First-principles data

* Ac(NO3)2Br (space group C2/c): DFT-r2SCAN NN N–O separation 1.22 Å, NN Ac–O separation 2.71 Å, NN Ac–Br separation 3.15 Å
* Ta4WRu (space group P4/mmm): DFT-r2SCAN NN Ta–Ru separation 2.76 Å, NN Ta–W separation 2.77 Å
* TlDyP2Se6 (space group P21): r²SCAN+rVV10 NN P–Se separation 2.13 Å, NN Dy–Se separation 2.95 Å, NN Tl–Se separation 3.22 Å
* Fe2AlCl8 (space group C2/m): r²SCAN+U+rVV10 NN Fe–Cl separation 2.16 Å, NN Al–Cl separation 2.31 Å
* Ca3Ag3Zn8 (space group Immm): DFT-r2SCAN shortest Zn–Zn distance 2.56 Å, NN Ag–Zn separation 2.65 Å, NN Ca–Zn separation 3.06 Å
* RbAs4O6At (space group P6/mmm): r²SCAN+rVV10 NN As–O separation 1.81 Å, NN Rb–O separation 3.13 Å, NN As–At separation 3.66 Å
* SrIrSb2 (space group Immm): r²SCAN+rVV10 NN Ir–Sb separation 2.64 Å, NN Sr–Sb separation 3.18 Å
* IrPd3Ge2 (space group Ibam): DFT-r2SCAN NN Pd–Ge separation 2.40 Å, NN Ir–Ge separation 2.44 Å
* Zr2SnSb2 (space group P4/mbm): DFT-r2SCAN NN Zr–Sb separation 2.98 Å, NN Zr–Sn separation 2.99 Å
* YbNb(PO4)2 (space group C2/m): DFT-r2SCAN NN P–O separation 1.50 Å, NN Nb–O separation 1.99 Å, NN Yb–O separation 2.30 Å
* Ca2Pd2Ge (space group Fdd2): DFT-r2SCAN NN Pd–Ge separation 2.50 Å, NN Ca–Pd separation 3.02 Å
* Sr3Ca3TiS8 (space group R-3m): r²SCAN+rVV10 NN Ti–S separation 2.51 Å, NN Ca–S separation 2.82 Å, NN Sr–S separation 2.93 Å
* MgGaAl6 (space group Amm2): DFT-r2SCAN shortest Al–Al distance 2.81 Å, NN Ga–Al separation 2.81 Å, NN Mg–Ga separation 2.85 Å
* K2CeHo2S6 (space group C2/m): r²SCAN+rVV10 NN Ce–S separation 2.72 Å, NN Ho–S separation 2.72 Å, NN K–S separation 3.19 Å
* Ba3Pb(SO4)4 (space group Pm): DFT-r2SCAN NN S–O separation 1.46 Å, NN Ba–O separation 2.70 Å, NN Pb–O separation 2.70 Å
* CsTb2Ag3Se5 (space group Cmcm): r²SCAN+rVV10 NN Ag–Se separation 2.61 Å, NN Tb–Se separation 2.85 Å, NN Cs–Se separation 3.56 Å
* AsSe6IF6 (space group P2/c): r²SCAN+rVV10 NN As–F separation 1.74 Å, shortest Se–Se distance 2.30 Å, NN Se–I separation 2.74 Å
* Ag2InGa2 (space group C2/m): DFT-r2SCAN shortest Ga–Ga distance 2.55 Å, NN Ag–Ga separation 2.65 Å, NN Ag–In separation 2.92 Å
* Bi3GaS6 (space group Cmc21): r²SCAN+rVV10 NN Ga–S separation 2.24 Å, NN Bi–S separation 2.71 Å
* C16H14CdN2O6 (space group C2/c): r²SCAN+rVV10 NN H–O separation 0.98 Å, NN H–C separation 1.08 Å, NN C–O separation 1.25 Å, shortest C–C distance 1.33 Å, NN N–C separation 1.33 Å, NN Cd–O separation 2.30 Å
* LiInThBr6 (space group P-31c): r²SCAN+rVV10 NN Li–Br separation 2.75 Å, NN Th–Br separation 2.85 Å, NN In–Br separation 3.22 Å
* Hg2InSe (space group C2/m): r²SCAN+rVV10 NN In–Se separation 2.66 Å, NN Hg–In separation 2.72 Å, shortest Hg–Hg distance 3.15 Å
* ZrPtSn (space group P63mc): DFT-r2SCAN NN Pt–Sn separation 2.72 Å, NN Zr–Pt separation 2.78 Å
* cerium oxyselenide (space group P-3m1): DFT-r2SCAN NN Ce–O separation 2.38 Å, NN Ce–Se separation 3.10 Å